Within scalar-relativistic ωB97M-V, an isolated pair of neutral Li and Hf atoms (lowest electronic state found, relative to the separate atoms) (remark: not checked against measurements; lacks spin-orbit coupling, which matters here) is found to have an energy relative to the separated atoms at R = 0.7 Å of 121.9 eV, an energy relative to the separated atoms at R = 0.8 Å of 76.80 eV, an energy relative to the separated atoms at R = 0.9 Å of 49.23 eV, an energy relative to the separated atoms at R = 1 Å of 31.75 eV, an energy relative to the separated atoms at R = 1.1 Å of 20.60 eV and an energy relative to the separated atoms at R = 1.2 Å of 13.53 eV. Cu interstitial at the (111) intrinsic stacking fault in cadmium telluride [No. 216] (charge +1) was studied in PBEsol on r²SCAN geometries (remark: not checked against measurements), where its minimum segregation energy over sites in the planar fault, for the side of the polar fault on which the defect has the lower energy, negative if bound to the fault equals -0.051 eV. An O atom (bonded to 2 In, 1 Ga and 1 Zn; 3.01 Å from the defect) at an O vacancy (charge 0; the missing O was bonded to 1 In, 1 Ga and 2 Zn; nearest metals In at 1.6 Å, Zn at 1.8 Å, Ga at 2.3 Å, Zn at 2.8 Å and Ga at 3.4 Å) in a-InGaZnO4 (cooling rate 270 K/ps) was studied in r²SCAN (remark: such values missed their lab check; a learned potential made the glass), where its ¹⁷O QCC (C_Q) equals 2.78 MHz and its asymmetry parameter η of the electric field gradient tensor equals 0.66. Within RPBE on rescaled r²SCAN geometries, a suspended (111)-oriented film, 1.15 nm in thickness, of niobium [No. 229] (12 atomic layers) (remark: not checked against measurements) is found to have an E − E_bulk per atom at 0 K of 0.436 eV atom⁻¹ and an effective surface energy γ_eff at 0 K (excess energy per nominal area) of 2.17 J m-2. gaseous RuF3Cl (name: chlorotrifluororuthenium) was studied in ωB97X-D3(BJ) (remark: a ground state's spin is unsure), where its zero-point vibrational energy equals 0.213 eV, its lowest harmonic frequency equals 94 cm^-1 and its largest harmonic wavenumber equals 710 cm^-1. An O atom (neighbours Ga at 1.88 Å (which has 5 O), Ga at 2.02 Å (5 O), In at 2.20 Å (6 O), In at 2.23 Å (5 O)) in amorphous In-Ga mixed oxide with a molar In-to-Ga ratio of 1:1 (defect-free, quenched sample 2, 1 eV broadening, energy scale calibrated to ZnO's measured peak) was studied in r²SCAN with a full core hole (remark: not checked against measurements; a learned potential made the glass), where its O K-edge absorption cross section at the 1st of 3 peaks equals 1.15 Mb, its σ_peak (O K-edge, 2nd of 3 peaks) equals 1.04 Mb and its O K-edge XANES intensity at the top of peak 3 of 3 (as a cross section) equals 0.83 Mb. Within CCSD(T)//ωB97X-D3(BJ), the gas-phase dissociative electron attachment e⁻ + GeCl2Br → GeCl2⁻ + Br (remark: not checked against measurements) is found to have a thermochemical threshold at 0 K of -0.12 eV. Within r²SCAN+rVV10, polar orthorhombic (Pca21) Hf0.75Zr0.25O2 with uncompensated vacancies on 3.12% of the O sites (stress-free, one quasi-random Hf24Zr8O62 cell, uniform polarization reversal with the polar and spacer layers swapping roles) (remark: not checked against measurements; an electronic state is unsure; a structure wasn't relaxed in its final electronic state) is found to have an energy offset of the reversed-polarization state from the starting state, without dopant migration of 16.1 meV per formula unit. an O vacancy holding one H in amorphous In-Ga-Zn oxide (In:Ga:Zn = 1:3:6) (24 sampled sites that can trap electrons, Fermi level at the conduction band minimum) was studied in HISS (remark: a learned potential made the glass; not checked against measurements), where its percentage of sites whose stable charge state is +1 equals 75 % and its percentage of sites whose stable charge state is -1 equals 25 %. I-atom loss on electron ionization of gaseous SiBrI2 (products: SiBrI⁺ + I + 2 e⁻) was studied in ωB97M-V//ωB97X-D3(BJ) (remark: not checked against measurements), where its thermochemical threshold at 0 K equals 10.31 eV. Nb substituting for Mo in an isolated 2H-MoS2 monolayer biaxially compressed by 2% was studied in r²SCAN+rVV10, where its lowest-energy charge state for a mid-gap Fermi level equals -1 e. Substitutional Al on the Si site neighboring substitutional N on the O site (AlSi–NO) in low quartz (silica) (charge 0, spin 1, about C1 symmetry, nucleus: O with 1 Si at 1.59 Å and 1 Al at 1.70 Å, 2.71 Å from the atom with the most spin) was studied in HSE06, where its isotropic hyperfine parameter a for ¹⁷O equals -7.17 MHz, its oxygen-17 anisotropic hyperfine constant b, defined by A∥ = a + 2b equals -4.36 MHz, its e²qQ/h for ¹⁷O equals -3.44 MHz, its η_Q equals 0.03, its Voronoi atomic spin population ρ equals 0.050 electrons and its PAW-sphere s spin population of the atom equals 0.002 electrons. splitting of Ti(NH2)F* into TiF* + NH2* on the mixed nitrogen/titanium-terminated TiN(100) surface was studied in r²SCAN+rVV10//rev-vdW-DF2 (remark: the same calculation in rev-vdW-DF2 missed its lab check; the saddle is mainly another motion than the bond's breaking; the top lies below the separated reactants or products), where its activation energy (E_a) relative to the adsorbed reactant state equals 2.03 eV. the gas-phase reaction TaCl4(Me-amd) → TaCl3(Me-amd) + Cl (Me-amd: N,N'-dimethylacetamidinato) was studied in a collision-limit estimate on PBE0-D3(BJ) (remark: not checked against measurements), where its log10 of the upper limit to the high-pressure-limit rate constant (s⁻¹) at 200 °C equals -24.4, its log10 of the upper limit to the high-pressure-limit rate constant (s⁻¹) at 300 °C equals -17.1 and its log10 of the upper limit to the high-pressure-limit rate constant (s⁻¹) at 400 °C equals -12.0. single Pd atom on suspended single-layer 1H-WSe2 with one V_Se in the top face was studied in r²SCAN+rVV10 (remark: this method missed its lab check), where its binding energy at the global-minimum site with respect to the free atom, positive if bound equals 4.67 eV, its saddle-point energy for passing through, measured from the free-atom limit equals 0.59 eV, its formation energy at the most stable site, referenced to bulk Pd equals -0.23 eV, its ΔE_TS for passing through the sheet (ref. bulk Pd) equals 5.03 eV, its energy change from an adatom on the pristine sheet to the most stable site equals -2.41 eV and its saddle-point energy for permeation through the sheet, relative to an adatom on the pristine sheet equals 2.85 eV. A Ga atom (neighbours O at 1.85, 1.86, 1.86 and 1.87 Å; nearest metal Ga at 3.11 Å; 1.67 Å from the defect) at an O vacancy (charge +1; the missing O was bonded to 2 Ga and 1 Zn; nearest metals Ga at 1.7 Å, Ga at 2.5 Å, Zn at 2.8 Å, Ga at 3.4 Å and Ga at 3.6 Å) in amorphous Ga-Zn mixed oxide with a molar Ga-to-Zn ratio of 5:1 was studied in HSE06 on r²SCAN geometries (remark: a learned potential made the glass; it may ionize in a larger cell; this form is never the stable one in HSE06), where its integrated s spin density within the atom's PAW sphere equals 0.012 electrons, its p-electron spin moment of the atom within its PAW sphere equals 0.008 electrons and its d-orbital spin population in the atom's PAW sphere equals 0.000 electrons.